DFT results

Compound, Case, Functional, Remark, Result
2H-MoTe2 (P63/mmc) containing 1.6×10²¹ cm⁻³ substitutional F_Te defects (6.25% of Te sites), "bulk layered crystal, periodic array of neutral dopants, at the undoped r2SCAN+rVV10 lattice, site symmetry 3m, no spin-orbit coupling", HSE06 on r2SCAN+rVV10 geometries, "not checked against measurements; another form is close in energy, and other methods may prefer it", energy of the conduction valley at K relative to the band edge (undoped host) 0.175 eV; depth of the valence valley at K below the valence band edge (undoped host) 0.054 eV
"2H-MoS2:Cl (P63/mmc, [Cl] = 5.8×10²⁰ cm⁻³, 1.56% of S sites)", "bulk layered crystal, periodic array of neutral dopants, at the undoped r2SCAN+rVV10 lattice, site symmetry m, no spin-orbit coupling", r2SCAN on r2SCAN+rVV10 geometries, "not checked against measurements; another form is close in energy, and other methods may prefer it", energy of the conduction valley at K relative to the band edge (undoped host) 0.064 eV; change on doping in the energy of the conduction valley at K relative to the band edge 0.023 eV